According to PBEsol, diffusion of the Cu_Be-Va_Be complex in wurtzite BeO (P63mc) (path: the lowest for long-range travel within one plane, charge -2) (remark: a rival form or path lies close; the supercell may bias an open shell's anisotropy; not checked against measurements) has a slope of the migration barrier with tensile biaxial strain in the (001) plane of -54 meV/%, a slope of the migration barrier with tensile strain under uniaxial stress along [100] (minimum over orientations) of -76 meV/% and a slope of the migration barrier with tensile strain under uniaxial stress along [100] (maximum over orientations) of 49 meV/%.